Cmcm HfGe2(010) on Pa-3 CuS2(100); r²SCAN+rVV10; work of separation 2.25 J m-2; minimum distance across the interface d_min 2.41 angstrom; work function of HfGe2 minus that of CuS2 -0.83 eV